Compound & System & Method & Remark & Reaction energy with each species adsorbed separately [eV] \\
\hline
the reaction acac* + HCOOH* → Hacac* + HCOO* on Ru(10-15) & Hacac: acetylacetone (enol), acac: acetylacetonate & r²SCAN+rVV10//rev-vdW-DF2 & not checked against measurements & -0.66 \\